- half-Heusler TaRhSn: DFT (PBEsol) wavenumber of the lowest-lying optical phonon at the Brillouin zone centre (negative if imaginary) 163.9 1/cm, average lattice thermal conductivity at 300 K 18.91 W/(m K), average lattice thermal conductivity of the isotopically pure crystal at 300 K 19.26 W/(m K)
- Cd5ZnSSe5 (space group R3): Stillinger-Weber (force field) wavenumber of the lowest-lying optical phonon at the Brillouin zone centre (negative if imaginary) 78.15 1/cm
- B2 RuAl (space group Pm-3m), +3% shear strain between [001] and [110]: hybrid DFT (HSE06) wavenumber of the lowest-lying optical phonon at the Brillouin zone centre (negative if imaginary) 296.8 1/cm
- orthorhombic magnesium silicon nitride (space group Pna2_1), +2.25% biaxial strain in the (100) plane: r²SCAN+D4 wavenumber of the lowest-lying optical phonon at the Brillouin zone centre (negative if imaginary) 218.2 1/cm, mean electronic dielectric constant ε∞ 4.121, long-wavelength index of refraction (isotropic average) 2.030
- Sb4Se4BrCl3 (space group P3m1), -3.6% uniaxial strain along [1-100]: r²SCAN+D3(BJ) wavenumber of the lowest-lying optical phonon at the Brillouin zone centre (negative if imaginary) 12.32 1/cm
- Ni2C (space group I4/mcm), at 8 GPa: CHGNet 0.3.0 (machine-learned potential) wavenumber of the lowest-lying optical phonon at the Brillouin zone centre (negative if imaginary) -110.1 1/cm
- Cd2Si2PSb3 (space group C2): MACE-MPA-0 (machine-learned potential) wavenumber of the lowest-lying optical phonon at the Brillouin zone centre (negative if imaginary) 35.99 1/cm
- PbSnSe2 (space group P4/mmm), +0.8% biaxial strain in the (001) plane: BEEF-vdW wavenumber of the lowest-lying optical phonon at the Brillouin zone centre (negative if imaginary) -70.51 1/cm
- Cr4N (space group Cmmm), at 7.5 GPa: MACE-MPA-0 (machine-learned potential) wavenumber of the lowest-lying optical phonon at the Brillouin zone centre (negative if imaginary) 71.63 1/cm
- Ba2Nb2O7 (space group C2/m), +3% uniaxial strain along [010]: DFT (r2SCAN) wavenumber of the lowest-lying optical phonon at the Brillouin zone centre (negative if imaginary) 54.40 1/cm, mean electronic dielectric constant ε∞ 3.094, long-wavelength index of refraction (isotropic average) 1.759
- Sn4F4I3Br (space group Cm): r²SCAN+rVV10 wavenumber of the lowest-lying optical phonon at the Brillouin zone centre (negative if imaginary) -49.39 1/cm
- rutile-type ruthenium oxide: SevenNet-l3i5 (machine-learned potential) wavenumber of the lowest-lying optical phonon at the Brillouin zone centre (negative if imaginary) 115.8 1/cm
- AlAsSiSe (space group P3m1), +2% uniaxial strain along [11-20], other dimensions held: rVV10 wavenumber of the lowest-lying optical phonon at the Brillouin zone centre (negative if imaginary) 66.78 1/cm
- ZrSi3Ge4 (space group R3m): PET-OMAD-S (machine-learned potential) wavenumber of the lowest-lying optical phonon at the Brillouin zone centre (negative if imaginary) -30.15 1/cm
- BiSBr (space group P21/m), -0.8% biaxial strain in the (100) plane: HSE06+D3 wavenumber of the lowest-lying optical phonon at the Brillouin zone centre (negative if imaginary) 39.65 1/cm
- Rb2HfFBr5 (space group I4mm): r²SCAN+D3(BJ) wavenumber of the lowest-lying optical phonon at the Brillouin zone centre (negative if imaginary) -29.35 1/cm, mean electronic dielectric constant ε∞ 2.970, long-wavelength index of refraction (isotropic average) 1.723, signed birefringence (nε − nω) -0.078